We ran rev-vdW-DF2 on the elementary step CH₂C(O)CHCC(C)CC* + * → CHC(O)CHCC(C)CC* + H* on Ru(101̄1) (remark: this method missed its lab check) and found that its activation barrier from the adsorbed reactant is 0.56 eV.

When the elementary step SiHBr₃* + * → SiHBr₂* + Br* on Mo(110) is calculated with r²SCAN+rVV10//rev-vdW-DF2 (remark: the same calculation in rev-vdW-DF2 missed its lab check; it probably has a faster way to split), the activation barrier from the adsorbed reactant is 0.03 eV and the energy of the transition state relative to the gas-phase reactant is -1.05 eV.